First-principles data

compound	symmetry	system	theory	remark	thermoelectric power at 900 K and a carrier density of 1e+18 cm⁻³ [μV K⁻¹]	thermoelectric power at 900 K and a carrier density of 1e+19 cm⁻³ [μV K⁻¹]	thermoelectric power at 900 K and a carrier density of 1e+20 cm⁻³ [μV K⁻¹]	thermoelectric power at 900 K and a carrier density of 1e+21 cm⁻³ [μV K⁻¹]
DyVO$_4$	I4$_1$/amd	holes	r²SCAN with spin–orbit coupling	-	878	680	482	286
rock-salt PbPo	-	negative charge carriers (e⁻)	r²SCAN with spin–orbit coupling	The undoped crystal's own electrons and holes change the coefficient by 10 μV/K or more up to 10²⁰ per cm³ at 300 K, up to 10²⁰ at 600 K and up to 10²⁰ at 900 K, and the second set's often at heavier doping and lower temperature too. Those values, of which some even have their sign reversed, hang on the overlap, and on giving electrons and holes the same relaxation time. r2SCAN can close a real gap. HSE06 gives these bands no gap	35	29	-27	-79
Sr3SeS2	Immm	holes	HSE06 with spin–orbit coupling	-	686	489	297	141
Hf$_3$Pd$_4$As$_4$	Pm	negative charge carriers (e⁻)	r²SCAN with spin–orbit coupling	The undoped crystal's own electrons and holes change the coefficient by 10 μV/K or more up to 10²⁰ per cm³ at 300 K, up to 10²¹ at 600 K and up to 10²¹ at 900 K, and the second set's often at heavier doping and lower temperature too. Those values, of which some even have their sign reversed, hang on the overlap, and on giving electrons and holes the same relaxation time. r2SCAN can close a real gap. HSE06 gives these bands no gap	8	7	-1	-46